First-principles data

PET-MAD-S 1.6 (machine-learned potential) run on Ga3BP4 (Amm2) finished: GH = 48.95 GPa, modulus of elasticity (Hill average) = 124.1 GPa, maximum phonon frequency at Γ (simulation cell) = 618.5 cm-1, GaP–BP mixing energy (P42/mnm endmembers as reference) = 149.6 meV atom⁻¹, Voigt-Reuss-Hill Poisson ratio ν_VRH = 0.268, theoretical Vickers hardness (Hv, empirical model) = 7.392 GPa
EAM (force field) run on Au5Ag2 (C2/c) finished: GH = 31.78 GPa, modulus of elasticity (Hill average) = 88.96 GPa, Voigt-Reuss-Hill Poisson ratio ν_VRH = 0.400, polycrystalline P-wave velocity = 3.361 km s⁻¹, transverse elastic wave velocity in the polycrystal = 1.373 km s⁻¹, θD from elastic constants = 180.3 K
PBEsol run on ordered Sn0.25Ge0.75Se2 (C2) finished: GH = 9.81 GPa, modulus of elasticity (Hill average) = 24.59 GPa, Voigt-Reuss-Hill Poisson ratio ν_VRH = 0.253
PET-OMat-S (machine-learned potential) run on Ag4CuNi4 (C2/m) finished: GH = 35.12 GPa, modulus of elasticity (Hill average) = 96.24 GPa, maximum phonon frequency at Γ (simulation cell) = 263.6 cm-1, Ag4Cu5–Ag4Ni5 mixing energy (C2/m endmembers as reference) = 13.03 meV atom⁻¹, Voigt-Reuss-Hill Poisson ratio ν_VRH = 0.370, polycrystalline P-wave velocity = 4.200 km s⁻¹
PET-OMAD-S (machine-learned potential) run on In3GaSc2P6 (C222) finished: GH = 18.73 GPa, modulus of elasticity (Hill average) = 51.46 GPa, maximum phonon frequency at Γ (simulation cell) = 370.2 cm-1, Voigt-Reuss-Hill Poisson ratio ν_VRH = 0.373, polycrystalline P-wave velocity = 4.882 km s⁻¹, transverse elastic wave velocity in the polycrystal = 2.195 km s⁻¹
MACE-MPA-0 (machine-learned potential) run on Sc6Bi3SbTe2 (C2) finished: GH = 36.73 GPa, modulus of elasticity (Hill average) = 91.52 GPa, maximum phonon frequency at Γ (simulation cell) = 196.3 cm-1, Sc3Sb2Te–Sc3Bi2Te mixing energy (C2/c endmembers as reference) = 0.955 meV atom⁻¹, Voigt-Reuss-Hill Poisson ratio ν_VRH = 0.246, polycrystalline P-wave velocity = 4.048 km s⁻¹
EAM (force field) run on Co4PtNi (P6/mmm) finished: GH = 61.76 GPa, modulus of elasticity (Hill average) = 168.6 GPa, elastic constant C11 = 340.4 GPa, elastic constant C12 = 181.1 GPa, elastic constant C13 = 109.3 GPa, elastic constant C33 = 387.7 GPa
PBEsol run on K2TlPO4 (Imm2) finished: GH = 15.85 GPa, modulus of elasticity (Hill average) = 41.07 GPa, Voigt-Reuss-Hill Poisson ratio ν_VRH = 0.296, polycrystalline P-wave velocity = 3.458 km s⁻¹, transverse elastic wave velocity in the polycrystal = 1.861 km s⁻¹
PBEsol run on Ga2BN2As (Imm2) finished: GH = 99.27 GPa, modulus of elasticity (Hill average) = 246.8 GPa, Voigt-Reuss-Hill Poisson ratio ν_VRH = 0.243, polycrystalline P-wave velocity = 7.107 km s⁻¹, transverse elastic wave velocity in the polycrystal = 4.140 km s⁻¹, θD from elastic constants = 595.6 K
PET-OMat-S (machine-learned potential) run on Pd6Ge2Sb (P-62m) finished: GH = 37.39 GPa, modulus of elasticity (Hill average) = 102.9 GPa, elastic constant C11 = 208.6 GPa, elastic constant C12 = 134.7 GPa, elastic constant C13 = 125.2 GPa, elastic constant C33 = 130.4 GPa
PBEsol run on CsRbCa2Bi2 (P4mm) finished: GH = 8.67 GPa, modulus of elasticity (Hill average) = 22.24 GPa, elastic constant C11 = 34.77 GPa, elastic constant C12 = 5.29 GPa, elastic constant C13 = 11.87 GPa, elastic constant C33 = 26.34 GPa
MACE-MPA-0 (machine-learned potential) run on K2Pb2AsSb (P3m1) finished: GH = 8.25 GPa, modulus of elasticity (Hill average) = 21.56 GPa, elastic constant C11 = 29.27 GPa, elastic constant C12 = 13.60 GPa, elastic constant C13 = 13.43 GPa, elastic constant C33 = 27.87 GPa